DFT results

| compound | symmetry | system | functional | tin isomer shift referenced to SnO2 or CaSnO3 [mm/s] | ΔE_Q(Sn) [mm/s] | principal EFG component V_zz at the Sn site [×10²¹ V/m²] | electric field gradient asymmetry η at the tin nucleus |
|---|---|---|---|---|---|---|---|
| MgRh4Sn2 | R-3m | 119Sn nuclear gamma resonance (NGR) spectrum | r2SCAN meta-GGA | 1.40 | -0.09 | 1.09 | 0.00 |
| Sc4PdSnO | Cmcm | 119Sn nuclear gamma resonance (NGR) spectrum | r2SCAN meta-GGA | 1.79 | 0.38 | -4.53 | 0.17 |
| Sc2Pd4CuSn | R-3m | 119Sn nuclear gamma resonance (NGR) spectrum | r2SCAN meta-GGA | 1.44 | 0.04 | -0.45 | 0.00 |
| Rh2SnBi | P-6m2 | 119Sn nuclear gamma resonance (NGR) spectrum | r2SCAN meta-GGA | 1.78 | -0.74 | 8.87 | 0.00 |
| Ba2Ir2Sn2N | C2/m | 119Sn nuclear gamma resonance (NGR) spectrum | r2SCAN meta-GGA | 1.87 | 1.23 | -13.4 | 0.83 |
| Pd4CuSn | C2/m | 119Sn Mössbauer spectrum | r2SCAN meta-GGA | 1.42 | 0.48 | -5.13 | 0.87 |
| Ca6Zn5Sn | Immm | 119Sn nuclear gamma resonance (NGR) spectrum | r2SCAN meta-GGA | 2.03 | 0.46 | -5.53 | 0.12 |
| LaTiSn3 | P63/mmc | 119Sn Mössbauer spectrum | r2SCAN meta-GGA | 1.99 | -0.53 | 5.61 | 0.91 |